[r²SCAN] C at the Σ13 (431)[-111] symmetric tilt grain boundary in bcc Mo, substituting for Mo 2.4 Å from the boundary plane, one solute atom per 1.01 nm² (remark: this method missed its lab check; the solute relaxes over 1 Å off that site): segregation energy from an interstitial site in bulk Mo (negative if bound) = -0.38 eV